DFT results

With HSE06, we obtain for an interface-adjacent O vacancy for o-Hf0.5Zr0.5O2(100) on a-SiO2 (0.3 Å into the orthorhombic Hf0.5Zr0.5O2 from interface 2, at a site bonded to 1 Hf + 1 Si + 1 Zr) (remark: one site in one model; this method missed its lab check) a Fermi energy, from the orthorhombic Hf0.5Zr0.5O2 VBM, at which charge states 0 and -1 are equally stable of 5.09 eV, a transition level below conduction band of orthorhombic Hf0.5Zr0.5O2 (0/-1) of 0.47 eV, an Et − Ev (0/-1), a-SiO2 of 5.54 eV, an Ec − E(0/-1), amorphous SiO2 of 1.93 eV, a Fermi energy, from the orthorhombic Hf0.5Zr0.5O2 VBM, at which charge states -1 and -2 are equally stable of 5.44 eV and a transition level below conduction band of orthorhombic Hf0.5Zr0.5O2 (-1/-2) of 0.13 eV.